Crystal & Symmetry & System & Method & Ionization potential [eV] \\
\hline
cadmium zinc telluride (Cd$_{2}$ZnTe$_{3}$) & C2 & (100) surface, slab thickness = 20.2 Å & HSE06 & 5.74 \\